SrPdAg₃ [P2₁/m] by r2SCAN => ε1 at 633 nm -9.0, absorptive part ε2 of the complex permittivity for 633 nm light 9.0
Sc3Ni4P4 [Immm] by r2SCAN => ε1 at 633 nm 7.9, absorptive part ε2 of the complex permittivity for 633 nm light 20
La₃Rh₉GeB₂ [P3̄m1] by r2SCAN => ε1 at 633 nm 4.0, absorptive part ε2 of the complex permittivity for 633 nm light 26
HfRu₂IrB [P4/mmm] by r2SCAN => ε1 at 633 nm 17, absorptive part ε2 of the complex permittivity for 633 nm light 14
Sr2MgAg2 [C2/m] by r2SCAN => ε1 at 633 nm -12, absorptive part ε2 of the complex permittivity for 633 nm light 8.4
SnNb₃Se₆ [P6₃22] by r2SCAN => ε1 at 633 nm 12, absorptive part ε2 of the complex permittivity for 633 nm light 9.7
Ta2S [P4/nmm] by r2SCAN+rVV10 => ε1 at 633 nm -4.3, absorptive part ε2 of the complex permittivity for 633 nm light 18
Ba2IrO3 [Immm] by r2SCAN => ε1 at 633 nm 4.5, absorptive part ε2 of the complex permittivity for 633 nm light 1.4
AuSn₆Se₃S₂ [C2/m] by r2SCAN+rVV10 => ε1 at 633 nm -0.15, absorptive part ε2 of the complex permittivity for 633 nm light 23
Sc5PdZn4 [P4/mmm] by r2SCAN => ε1 at 633 nm -0.67, absorptive part ε2 of the complex permittivity for 633 nm light 14
Li₂As [P6̄2c] by r2SCAN => ε1 at 633 nm 9.0, absorptive part ε2 of the complex permittivity for 633 nm light 3.8
CaMg4Si3 [P4/mmm] by r2SCAN => ε1 at 633 nm 21, absorptive part ε2 of the complex permittivity for 633 nm light 13
Nb₆ZnIn [Cmmm] by r2SCAN => ε1 at 633 nm -0.32, absorptive part ε2 of the complex permittivity for 633 nm light 32
IrPt4 [R-3m] by r2SCAN => ε1 at 633 nm -26, absorptive part ε2 of the complex permittivity for 633 nm light 24
SrPtP [P-6m2] by r2SCAN => ε1 at 633 nm -7.1, absorptive part ε2 of the complex permittivity for 633 nm light 7.1
SrZn₂In₂ [I4/mmm] by r2SCAN => ε1 at 633 nm -3.0, absorptive part ε2 of the complex permittivity for 633 nm light 24
Hf3Co2Ru [P4/mmm] by r2SCAN => ε1 at 633 nm 8.6, absorptive part ε2 of the complex permittivity for 633 nm light 16
ScPt₄Al₃ [R3̄m] by r2SCAN => ε1 at 633 nm -9.9, absorptive part ε2 of the complex permittivity for 633 nm light 15
Ta₃NbFe₂ [P4/mmm] by r2SCAN => ε1 at 633 nm -4.2, absorptive part ε2 of the complex permittivity for 633 nm light 22
Rh3Bi2As [Cmc21] by r2SCAN => ε1 at 633 nm 3.4, absorptive part ε2 of the complex permittivity for 633 nm light 22
Mg4NiZn3 [P4/mmm] by r2SCAN => ε1 at 633 nm -25, absorptive part ε2 of the complex permittivity for 633 nm light 18
TiCoSi [P6̄2m] by r2SCAN => ε1 at 633 nm 14, absorptive part ε2 of the complex permittivity for 633 nm light 30
YRu₃Si₇ [R3̄c] by r2SCAN => ε1 at 633 nm 14, absorptive part ε2 of the complex permittivity for 633 nm light 12
Ca3Ni4Ga7 [C2/m] by r2SCAN => ε1 at 633 nm -8.1, absorptive part ε2 of the complex permittivity for 633 nm light 20